harmonic transition-state theory on r2SCAN+rVV10//rev-vdW-DF2 run on reaction Al(C2H5)(dmap)* → Al(C2H5)* + dmap* on Al/Cu-terminated θ-CuAl2(101), dmap: 1-dimethylamino-2-propoxide (remark: the same calculation in rev-vdW-DF2 missed its lab check on barriers) finished: 200 °C forward rate constant, log10(k/s⁻¹) = -2.4, 300 °C forward rate constant, log10(k/s⁻¹) = 0.4, 400 °C forward rate constant, log10(k/s⁻¹) = 2.5, log10 of the reverse rate coefficient in s⁻¹ per surface site at 300 °C, for unit coverages of the reacting species = 4.7
harmonic transition-state theory on r2SCAN+rVV10//rev-vdW-DF2 run on MoOF4* → MoF4* + O* on Mo(110) precovered with 10.7 O/nm², 1.12 nm² cell (remark: the same calculation in rev-vdW-DF2 missed its lab check on clean surfaces' barriers; the layer rearranges into a higher form than its reference, and a lower one may exist; an adsorbed state may be short-lived; the layer has a lower arrangement that the search missed; may be too fast, as any rise to the separated fragments isn't counted) finished: 200 °C forward rate constant, log10(k/s⁻¹) = 3.4, 300 °C forward rate constant, log10(k/s⁻¹) = 5.1, 400 °C forward rate constant, log10(k/s⁻¹) = 6.2